DFT results

Pb3Sc4O9 (space group R-3m) | B1WC | calculated VBM–CBM gap 3.36 eV
Cs2KRbCa4Bi4 (space group I4mm) | PBEsol | Voigt–Reuss–Hill shear modulus 8.35 GPa | VRH Young's modulus 21.56 GPa | Γ-point frequency of the computational cell's topmost phonon branch 210.2 cm⁻¹ | energy of mixing ΔE_mix (reference states: CsRbCa2Bi2 and CsKCa2Bi2, both in space group P4mm) 0.090 meV per atom | Poisson's ratio (Voigt–Reuss–Hill average) 0.291 | speed of sound (longitudinal, polycrystalline) 2.500 km s⁻¹
IrRu3Pt2Ni2Si8 (space group Cm) | PBEsol | ΔH_f -0.59 eV atom⁻¹
(10-10)-oriented intermetallic CaCuBi surface (space group P-62m), slab thickness = 6.2 Å | HISS (remark: doubtful: it includes the strain energy of another functional's geometry) | surface energy γ 0.80 J/m²
SrPt2CuSi2, (10-10) film, about 11 Å thick (on the ordered crystal's own axes), with Ni for the outermost Pt | r²SCAN | electron work function 4.38 eV
Mg2CdN2 (space group I4/mmm), (110) surface, 8.8 Å film | LDA | ionization potential 4.48 eV
(010)-oriented intermetallic AuCuNi3Sn2 surface (space group Cm), slab thickness = 9.8 Å | PBEsol | mean density of states in a window of roughly ±0.2 eV centred on E_F 0.683 states/eV per atom
dimolybdenum carbide, (11-20) slab, thickness of about 10 Å, with substitution of the outermost Mo by Ti | HSE06 | net spin moment 0.09 μB/atom
strontium yttrium selenide Sr4YSe5 (space group I4/m) | r²SCAN | mean density of states in a window of roughly ±0.4 eV centred on E_F 0.270 states/eV per atom
intermetallic Mg5RhAg (space group P4/mmm) | LAK | mean density of states in a window of roughly ±0.4 eV centred on E_F 0.371 states/eV per atom
intermetallic MnFeIrAl (space group R3m), Zn on the Ir site (Zn_Ir), site fraction 1/8 | r²SCAN | mean density of states in a window of roughly ±0.4 eV centred on E_F 0.635 states/eV per atom | maximum spin magnetic moment on a single atom 3.690 μB
Mo2RhNi (space group Pmmm), (110) surface, 8.8 Å film | HISS | mean density of states in a window of roughly ±0.2 eV centred on E_F 0.620 states/eV per atom
NaAgCdSe2 (space group P3m1), (11-20) surface, 8.7 Å film | r²SCAN (remark: doubtful: it includes the strain energy of another functional's geometry) | surface energy γ 0.36 J/m²
Mg2ZrRh4Ge (space group P4/mmm), Nb substituting for Zr, 1 in 4 | MS1 | substitutional energy 1.22 eV
MnAg3Se4 (space group I-42m), (100) surface, 8.8 Å film | r²SCAN | electron work function 5.65 eV
NbVMnSe4 (space group P1), Te substituting for Se (next to 1 Mn, 1 Nb and 2 V), 1 in 16 | PBEsol | substitutional energy 0.98 eV
CaNiAl (space group Pbcm), (010) surface, 7.5 Å film | HSE06 (remark: doubtful: it includes the strain energy of another functional's geometry) | surface energy γ 1.32 J/m²
scandium titanium tin nitride Sc2Ti2Sn2N (space group I4/mmm) | PBEsol+DMFT | largest local d moment surviving at long times in the paramagnet 0.246 μB | instantaneous d-shell moment (maximum over sites) 1.606 μB | quasiparticle mass renormalization 1.158
(0001)-oriented trigonal bismuth trifluoride surface, slab thickness = 7.2 Å | LDA | calculated smallest valence-to-conduction band gap at the same k-point 4.608 eV
1T-titanium diselenide, Ca on the Ti site (Ca_Ti), site fraction 1/9 | rVV10 | mean density of states in a window of roughly ±0.4 eV centred on E_F 0.325 states/eV per atom
intermetallic Mg2TiRh4In (space group P4/mmm) | BLYP | mean density of states in a window of roughly ±0.4 eV centred on E_F 0.292 states/eV per atom
A15 Mo3Pt | HSE06 | mean density of states in a window of roughly ±0.4 eV centred on E_F 0.797 states/eV per atom
yttrium zinc nitride Y4ZnN3 (space group P63/mmc), neutral H at an interstitial site (H_i), 48-atom cell, chemical potentials of the pure elements | PBEsol | energy of formation -0.40 eV
Nb3TiC2Ge2 (space group P3m1) | HSE06 | mean density of states in a window of roughly ±0.4 eV centred on E_F 0.364 states/eV per atom
yttrium gold aluminum germanide Y3AuAl3Ge2 (space group P-62m) | BEEF-vdW (remark: doubtful: it includes the strain energy of another functional's geometry) | ΔH_f -0.69 eV atom⁻¹
SrLa3Au4 (space group P4/mmm), neutral Sr-on-La antisite (site 2 of 3), 32-atom cell | HISS | mean density of states in a window of roughly ±0.4 eV centred on E_F 0.593 states/eV per atom
YScAlInN4 (space group P2/m), neutral Sc-on-Al antisite (Sc_Al), 32-atom host supercell | GW (G₀W₀@HSE06) | calculated widest band gap in the vicinity of the Fermi level 2.360 eV | calculated HOMO-LUMO gap 2.360 eV
wurtzite gallium arsenide (space group P63mc), S on the As site (S_As), site fraction 1/24 | r2SCAN+SOC (remark: doubtful: it includes the strain energy of another functional's geometry) | substitutional energy 0.43 eV
body-centered cubic gold | OFR2 | mean density of states in a window of roughly ±0.2 eV centred on E_F 0.283 states/eV per atom | ⟨v_F⟩ 13.99 10⁵ m/s
Cs2Al2As2O9 (space group P-1), Sn substituting for As, 1 in 8 | PET-OMat-S (machine-learned potential) | substitutional energy 1.67 eV
intermetallic CaZnIn4, (110) slab, approximately 13 Å thick, indexed in the ordered unit cell, with Li on the outermost Ca sites | LDA | electron work function 3.95 eV
(110)-oriented ordered Sn0.25Ge0.75 surface (space group Pmm2), 10.6 Å thick hydrogen-passivated film | r²SCAN | calculated VBM–CBM gap 1.07 eV